| formula | case | theory | remark | result |
|---|---|---|---|---|
| Ta-N bond-breaking reaction in wet etching of an oxidized tantalum nitride surface (modeled as the cluster TaO(OH)₂-NHTaO(OH)₂) by aqueous H₃PO₄ | 3 additional explicit water molecules, 1 M etchant, pathway in which the metal first binds the incoming group | PBE0-D3(BJ)/SMD//B3LYP-D4 | this method missed its lab check; the change with temperature is unreliable; the metal has fewer neighbors than in many solids, so may react far more easily than its film; the metal may hold too few waters; ωB97M-V's barriers on metals are below measured ones; forms with a further bridge, which can be much lower, were left out | log10 of the Eyring rate constant per bond (s⁻¹) at 80 °C and 1 M etchant 3.9; log10 of the Eyring rate constant per bond (s⁻¹) at 160 °C and 1 M etchant 5.7 |
| Si-Br bond breaking on halogen-etched silicon with H2O as the attacking species (Si(SiH₃)₃-Br cluster, aq.) | 3 additional explicit water molecules, pure water, associative mechanism | DLPNO-CCSD(T)/CBS//B3LYP-D4 plus ωB97M-V/SMD solvation | this method missed its lab check; the change with temperature is unreliable; rough, as its top isn't a saddle | log10 of the reaction rate per bond in 1/s from the Eyring equation for pure water at 80 °C 6.8; log10 of the reaction rate per bond in 1/s from the Eyring equation for pure water at 160 °C 6.3 |
| the aqueous cleavage of the Si-N bond of Si(NHSiH3)2(NH2)-NH2 (a cluster model of silicon nitride) by F⁻ | 3 further explicit waters, etchant at 1 mol/L, associative path | DLPNO-CCSD(T)/CBS//B3LYP-D4 plus ωB97M-V/SMD solvation | this method missed its lab check; the change with temperature is unreliable; ωB97M-V's Si-N barriers are far below those from measured etch rates | log10 of the Eyring rate constant per bond (s⁻¹) at 80 °C and 1 M etchant 1.5 |
| H₃O⁺-assisted Ge–O bond scission of GeH₃-OH by aqueous HF | 3 more waters included explicitly, 1 mol dm⁻³ etchant with its components already associated, proceeds associatively | DLPNO-CCSD(T)/CBS//B3LYP-D4 plus ωB97M-V/SMD solvation | this method missed its lab check; the change with temperature is unreliable; rough, as its top isn't a saddle | decadic logarithm of the Eyring–Polanyi rate per bond in s⁻¹ at 80 °C with the pre-formed etchant complex at 1 mol dm⁻³ 9.4 |
| F⁻-mediated Ge–Ge scission of GeH(GeH₃)(SiH₃)-GeH₃ (a cluster representing SiGe) in aqueous medium | with 3 extra water molecules treated explicitly, 1 mol L⁻¹ etchant, direct pathway involving no adduct | LC-ωPBE-D3(BJ)/SMD//B3LYP-D4 | this method missed its lab check; the change with temperature is unreliable; ωB97M-V's barriers for Ge and SiGe are far above those from measured etch rates | log10 of the Eyring rate constant per bond (s⁻¹) at 80 °C and 1 M etchant -15.0 |
| Ge–O bond cleavage by aqueous F⁻ in Ge(OH)₃-OSiH₃ (a cluster model of SiGe oxide) | 3 additional explicit H₂O, etchant at 1 mol L⁻¹, associative reaction path | PBE0-D3(BJ)/SMD//B3LYP-D4 | this method missed its lab check; the change with temperature is unreliable | log10 of the Eyring rate constant per bond (s⁻¹) at 80 °C and 1 M etchant 3.3 |
| wet-chemical oxidation of the germanium–silicon bond in GeH(GeH₃)₂–SiH₃ (SiGe cluster model) by aqueous peracetic acid | single-step oxidation in 1 M etchant, 3 extra water molecules treated explicitly | r2SCAN-D4/SMD//B3LYP-D4 | this method missed its lab check; the change with temperature is unreliable; ωB97M-V's barriers for Ge and SiGe are far above those from measured etch rates | log10 of the Eyring rate constant per bond (s⁻¹) at 80 °C and 1 M etchant 0.9 |
| Si–Si cleavage through NH₃-assisted water attack on Si(SiH₃)F₂-SiH₃ (a molecular model of silicon) in aqueous solution | 3 additional explicit H₂O, etchant at 1 mol L⁻¹, associative reaction path | r2SCAN-D4/SMD//B3LYP-D4 | this method missed its lab check; the change with temperature is unreliable | log10 of the Eyring rate constant per bond (s⁻¹) at 80 °C and 1 M etchant 5.9 |
| the aqueous cleavage of the Si-O bond of Si(OH)F2-OSiH3 (a cluster model of SiO2) by HF | 3 further explicit waters, etchant at 1 mol/L, associative path | ωB97M-V/C-PCM//B3LYP-D4 | this method missed its lab check; the change with temperature is unreliable | log10 of the Eyring rate constant per bond (s⁻¹) at 80 °C and 1 M etchant 5.2 |
| aqueous cleavage of the Zr-O bond of Zr(OH)3-OSi(OH)3 (a cluster model of a silicate of Zr) by water | hydrolysis in pure water, 3 additional explicit water molecules | ωB97M-V/C-PCM//B3LYP-D4 | this method missed its lab check; the change with temperature is unreliable; the metal has fewer neighbors than in many solids, so may react far more easily than its film; the metal may hold too few waters; ωB97M-V's barriers on metals are below measured ones; forms with a further bridge, which can be much lower, were left out | log10 of the reaction rate per bond in 1/s from the Eyring equation for pure water at 80 °C 3.2; log10 of the reaction rate per bond in 1/s from the Eyring equation for pure water at 160 °C 4.8 |
| aqueous cleavage of the Si-O bond of Si(OH)2(O⁻)-OSiH3 (a cluster model of SiO2 in an alkali) by HF with H3O⁺ | 3 more waters included explicitly, 1 mol dm⁻³ etchant with its components already associated, proceeds associatively | PBE0-D3(BJ)/SMD//B3LYP-D4 | this method missed its lab check; the change with temperature is unreliable | decadic logarithm of the Eyring–Polanyi rate per bond in s⁻¹ at 80 °C with the pre-formed etchant complex at 1 mol dm⁻³ 7.0 |
| cleavage of the Ge–S bond by HCl in water for the GeH₂(OH)-SGeH₃ cluster model of GeS₂ | 3 extra explicit H2O, [preassociated etchant] = 1 M, direct route, no adduct | PBE0-D3(BJ)/SMD//B3LYP-D4 | this method missed its lab check; the change with temperature is unreliable | decadic logarithm of the Eyring–Polanyi rate per bond in s⁻¹ at 80 °C with the pre-formed etchant complex at 1 mol dm⁻³ 3.3 |
| hydrolysis of the Si–H bond of the silicon cluster model Si(SiH₃)₂(OH)-H in water | 3 additional explicit water molecules, pure water, associative mechanism | DLPNO-CCSD(T)/CBS//B3LYP-D4 plus ωB97M-V/SMD solvation | this method missed its lab check; the change with temperature is unreliable | log10 of the reaction rate per bond in 1/s from the Eyring equation for pure water at 80 °C -5.0; log10 of the reaction rate per bond in 1/s from the Eyring equation for pure water at 160 °C -3.2 |
| aqueous cleavage of the Si-Si bond of SiH-Si at a corner of a ten-atom cage cut from silicon and capped with H, as on a (111) face (a cluster model of silicon) by F⁻ | 3 additional explicit H₂O, etchant at 1 mol L⁻¹, associative reaction path | LC-ωPBE-D3(BJ)/SMD//B3LYP-D4 | this method missed its lab check; the change with temperature is unreliable | log10 of the Eyring rate constant per bond (s⁻¹) at 80 °C and 1 M etchant -8.3 |
| attack of HF in water that breaks the Si-Si bond of SiH(GeH₃)₂-SiH₃ (a model cluster for SiGe) | with 3 extra water molecules treated explicitly, 1 mol L⁻¹ etchant, direct pathway involving no adduct | r2SCAN-D4/SMD//B3LYP-D4 | this method missed its lab check; the change with temperature is unreliable | log10 of the Eyring rate constant per bond (s⁻¹) at 80 °C and 1 M etchant -6.4 |
| hydrolysis of the Ge–O bond in the GeO₂ cluster model Ge(OGeH₃)(OH)₂-OGeH₃ by H2O in aqueous solution | 3 additional explicit water molecules, pure water, associative mechanism | ωB97M-V/C-PCM//B3LYP-D4 | this method missed its lab check; the change with temperature is unreliable | log10 of the reaction rate per bond in 1/s from the Eyring equation for pure water at 80 °C 1.3; log10 of the reaction rate per bond in 1/s from the Eyring equation for pure water at 160 °C 1.5 |
| NH₄⁺-assisted Hf–O cleavage by aqueous HF₂⁻ in the Hf(OH)₃-OHf(OH)₃ model of HfO₂ | with 3 extra waters treated explicitly, 1 mol L⁻¹ preassembled etchant, metal first coordinates the incoming group | LC-ωPBE-D3(BJ)/SMD//B3LYP-D4 | this method missed its lab check; the change with temperature is unreliable; the metal has fewer neighbors than in many solids, so may react far more easily than its film; the metal may hold too few waters; ωB97M-V's barriers on metals are below measured ones; forms with a further bridge, which can be much lower, were left out | decadic logarithm of the Eyring–Polanyi rate per bond in s⁻¹ at 80 °C with the pre-formed etchant complex at 1 mol dm⁻³ 0.4 |
| water-induced phosphorus–oxygen bond rupture in a cluster model of P2O5–SiO2 glass, PO(OH)₂-OSi(OH)₃, in aqueous media | 3 additional explicit water molecules, pure water, associative mechanism | PBE0-D3(BJ)/SMD//B3LYP-D4 | this method missed its lab check; the change with temperature is unreliable | log10 of the reaction rate per bond in 1/s from the Eyring equation for pure water at 80 °C -7.9; log10 of the reaction rate per bond in 1/s from the Eyring equation for pure water at 160 °C -4.2 |
| Si–N bond cleavage by F⁻ in the silicon nitride cluster model Si(NH₂)₂F-NHSiH₃ in aqueous solution | 1 further explicit water, etchant at 1 mol/L, associative path | PBE0-D3(BJ)/SMD//B3LYP-D4 | this method missed its lab check; the change with temperature is unreliable; with so few waters the separated reactants lie too high, so the etchant seems too reactive; ωB97M-V's Si-N barriers are far below those from measured etch rates | log10 of the Eyring rate constant per bond (s⁻¹) at 80 °C and 1 M etchant 0.2 |
| aqueous cleavage of the Ga-O bond of Ga(OH)2(H2O)-OIn(OH)2(H2O) (a cluster model of an oxide of In, Ga, Zn or Sn, such as IGZO or ITO) by HF with H3O⁺ | with 3 extra waters treated explicitly, 1 mol L⁻¹ preassembled etchant, metal first coordinates the incoming group | ωB97M-V/C-PCM//B3LYP-D4 | this method missed its lab check; the change with temperature is unreliable; the metal has fewer neighbors than in many solids, so may react far more easily than its film; the metal may hold too few waters; ωB97M-V's barriers on metals are below measured ones; forms with a further bridge, which can be much lower, were left out | decadic logarithm of the Eyring–Polanyi rate per bond in s⁻¹ at 80 °C with the pre-formed etchant complex at 1 mol dm⁻³ 3.2 |
| aqueous cleavage of the Si-C bond of Si(OH)3-CH=CH2 (a cluster model of a low-k film, as made or after a plasma) by HF2⁻ | 3 additional explicit H₂O, etchant at 1 mol L⁻¹, associative reaction path | LC-ωPBE-D3(BJ)/SMD//B3LYP-D4 | this method missed its lab check; the change with temperature is unreliable | log10 of the Eyring rate constant per bond (s⁻¹) at 80 °C and 1 M etchant -7.9 |
| the aqueous cleavage of the Ge-H bond of GeF3-H by F⁻ | 3 further explicit waters, etchant at 1 mol/L, associative path | ωB97M-V/C-PCM//B3LYP-D4 | this method missed its lab check; the change with temperature is unreliable; ωB97M-V's barriers for Ge and SiGe are far above those from measured etch rates | log10 of the Eyring rate constant per bond (s⁻¹) at 80 °C and 1 M etchant -2.2 |
| Si–H oxidation in SiH(SiH₃)₂–H (Si cluster model) by H₂SO₅(aq) | 3 additional explicit water molecules, 1 M preassociated etchant, single-step oxidation | PBE0-D3(BJ)/SMD//B3LYP-D4 | this method missed its lab check; the change with temperature is unreliable; B3LYP-D4 and ωB97M-V disagree, so the saddle may be misplaced | decadic logarithm of the Eyring–Polanyi rate per bond in s⁻¹ at 80 °C with the pre-formed etchant complex at 1 mol dm⁻³ -5.3; decadic logarithm of the Eyring–Polanyi rate per bond in s⁻¹ at 130 °C with the pre-formed etchant complex at 1 mol dm⁻³ -4.0 |
| Si(SiH₃)₂(OH)-SiH₃ + H2O (F⁻-assisted aqueous Si–Si cleavage, Si cluster model) | with 3 extra water molecules treated explicitly, 1 mol L⁻¹ etchant, direct pathway involving no adduct | ωB97M-V/C-PCM//B3LYP-D4 | this method missed its lab check; the change with temperature is unreliable | log10 of the Eyring rate constant per bond (s⁻¹) at 80 °C and 1 M etchant 0.1 |
| attack by HF₂⁻(aq) on the SiON model cluster Si(OSiH₃)₂(NH₂)-OSiH₃ with rupture of the Si–O bond | 3 additional explicit H₂O, etchant at 1 mol L⁻¹, associative reaction path | r2SCAN-D4/SMD//B3LYP-D4 | this method missed its lab check; the change with temperature is unreliable; probably overstates the barrier, as another protonated group would leave first | log10 of the Eyring rate constant per bond (s⁻¹) at 80 °C and 1 M etchant 2.9 |
| the aqueous cleavage of the In-O bond of In(OH)2(H2O)-OSn(OH)3 (a cluster model of an oxide of In, Ga, Zn or Sn, such as IGZO or ITO) by acid hydrolysis with H3O⁺ | 3 further explicit waters, etchant at 1 mol/L, hydrolysis | PBE0-D3(BJ)/SMD//B3LYP-D4 | this method missed its lab check; the change with temperature is unreliable; the metal has fewer neighbors than in many solids, so may react far more easily than its film; the metal may hold too few waters; ωB97M-V's barriers on metals are below measured ones; forms with a further bridge, which can be much lower, were left out | log10 of the Eyring rate constant per bond (s⁻¹) at 80 °C and 1 M etchant 5.8; log10 of the Eyring rate constant per bond (s⁻¹) at 160 °C and 1 M etchant 6.8 |
| cleavage of the Si–C bond in SiF₃-CH₃, a molecular model of low-k organosilicate glass, by aqueous HF | 3 additional explicit H₂O, etchant at 1 mol L⁻¹, associative reaction path | PBE0-D3(BJ)/SMD//B3LYP-D4 | this method missed its lab check; the change with temperature is unreliable | log10 of the Eyring rate constant per bond (s⁻¹) at 80 °C and 1 M etchant -9.1 |
| the aqueous cleavage of the Si-N bond of SiF3-NHSiH3 (a cluster model of silicon nitride) by F⁻ | 3 further explicit waters, etchant at 1 mol/L, associative path | ωB97M-V/C-PCM//B3LYP-D4 | this method missed its lab check; the change with temperature is unreliable; ωB97M-V's Si-N barriers are far below those from measured etch rates | log10 of the Eyring rate constant per bond (s⁻¹) at 80 °C and 1 M etchant 5.4 |
| the aqueous cleavage of the B-N bond of B(OH)2-NHSiH3 (a cluster model of SiBN) by acid hydrolysis with H3O⁺ | 3 further explicit waters, etchant at 1 mol/L, associative path | ωB97M-V/C-PCM//B3LYP-D4 | this method missed its lab check; the change with temperature is unreliable | log10 of the Eyring rate constant per bond (s⁻¹) at 80 °C and 1 M etchant 4.1; log10 of the Eyring rate constant per bond (s⁻¹) at 160 °C and 1 M etchant 3.9 |
| F⁻-mediated splitting of SiH(GeH₃)₂-GeH₃ (SiGe model cluster) at its Si–Ge bond under aqueous conditions | 3 additional explicit H₂O, etchant at 1 mol L⁻¹, associative reaction path | LC-ωPBE-D3(BJ)/SMD//B3LYP-D4 | this method missed its lab check; the change with temperature is unreliable; ωB97M-V's barriers for Ge and SiGe are far above those from measured etch rates | log10 of the Eyring rate constant per bond (s⁻¹) at 80 °C and 1 M etchant -5.3 |
| aqueous cleavage of the B-O bond of B(OH)2-OPO(OH)2 (a cluster model of borophosphosilicate glass) by HF | 3 additional explicit H₂O, etchant at 1 mol L⁻¹, associative reaction path | ωB97M-V/C-PCM//B3LYP-D4 | this method missed its lab check; the change with temperature is unreliable | log10 of the Eyring rate constant per bond (s⁻¹) at 80 °C and 1 M etchant 6.2 |
| HF₂⁻ attack on the phosphosilicate glass (PSG) model cluster PO(OH)₂-OSi(OH)₃ in water with rupture of the P–O bond | 3 additional explicit H₂O, etchant at 1 mol L⁻¹, associative reaction path | ωB97M-V/C-PCM//B3LYP-D4 | this method missed its lab check; the change with temperature is unreliable | log10 of the Eyring rate constant per bond (s⁻¹) at 80 °C and 1 M etchant -2.3 |